First-principles data

* Er2GeS (I41/amd), neutral S vacancy: DFT-r2SCAN (remark: 4f moments left out) change of the net moment by a vacancy 0.00 μB
* Ba2HgO3 (R-3m): DFT-HSE06 calculated band gap 3.56 eV
* orthorhombic Zr₃N₄: DFT-HSE06 energy of formation -1.62 eV per atom
* monoclinic ordered LiHf₀.₅Zr₁.₅N₃ (C2/m): DFT-r2SCAN volume 11.6 Å³ per atom
* orthorhombic LaTe₃ (Cmcm): r2SCAN+rVV10 bulk modulus 42 GPa
* monoclinic SiO₂ (Cm), Si-site Al (Al_{Si}): the study of a defect (r2SCAN, against HSE06's band edges, with one trapped carrier's self-interaction removed) defect's formation energy in mid-gap, under the growth that favours it 0.84 eV
* monoclinic Ce₄Te₃S₄ (C2): r2SCAN+rVV10 density 6.08 g/cm³, energy above competing phases 40 meV/atom, cohesive energy 5.36 eV/atom, states at Fermi level 0.17 per eV per atom
* GeTe2 (P-3m1), (11-20) surface: r2SCAN+rVV10 surface energy 0.35 J/m²
* tetragonal Ti₂Sn (I4/mcm): DFT-r2SCAN shear modulus 57 GPa, Young's modulus 143 GPa
* SnV2O7 (Pa-3): r2SCAN+rVV10 density 3.31 g/cm³, energy above competing phases 35 meV/atom, cohesive energy 5.63 eV/atom
* cubic BiRhSe (P2₁3): r2SCAN+rVV10 bulk modulus 117 GPa
* orthorhombic Y₂ZnS₄ (Pnma), (101) facet: DFT-r2SCAN surface energy 0.69 J/m²
* Ba3ScN3 (P63/m): DFT-HSE06 calculated band gap 0.96 eV
* monoclinic ordered Mg₀.₉₃₇₅Cd₀.₀₆₂₅Te₀.₅S₀.₅ (C2), (22-1) facet: DFT-r2SCAN surface energy 0.48 J/m²
* rhombohedral V₃N₂ (R-3c): r2SCAN+rVV10 bulk modulus 305 GPa
* Fe3Si (Fm-3m): DFT-r2SCAN energy of formation -0.20 eV per atom [measured: formation enthalpy -93.8 kJ/mol, or -0.243 eV/atom (298 K)]
* hexagonal LuPdIn (P-62m), neutral Pd monovacancy (V_{Pd}): DFT-r2SCAN change of the net moment by a vacancy 0.00 μB
* cubic ordered GaSb₀.₇₅As₀.₂₅ (P-43m), (100) facet: DFT-r2SCAN adsorption energy of whole CH4 in r2SCAN -0.10 eV
* orthorhombic RbAgSe₄ (P2₁2₁2₁): r2SCAN+rVV10 net moment 0.00 μB per atom
* CsSmZnTe3 (Cmcm): DFT-r2SCAN (remark: 4f moments left out) net moment 0.00 μB per atom
* CaMg4Zn2 (Cmmm): r2SCAN+rVV10 density 2.87 g/cm³, energy above competing phases 21 meV/atom, cohesive energy 1.95 eV/atom, states at Fermi level 0.44 per eV per atom
* orthorhombic Gd₃AlO₆ (Cmc2₁), Ni interstitial defect (Niᵢ): DFT-r2SCAN binding energy of one added Ni atom -3.80 eV, volume that one added Ni atom takes up 9.4 Å³, change of the cell's net moment with one Ni atom added 0.00 μB
* rhombohedral NaSbTe₂ (R-3m), (21-34) facet: r2SCAN+rVV10 surface energy 0.40 J/m²
* triclinic CrVMoO₇ (P-1), neutral vanadium monovacancy (v_{V}), μ_V at the V-rich limit: r2SCAN+U defect formation energy 10.55 eV